Computed values

Within r2SCAN+rVV10, Y2Co2Al (space group Immm, no. 71) is found to have a γ (most stable face and termination) of 1.06 J m-2 and a work function of the most stable termination of the lowest-energy surface of 3.59 eV.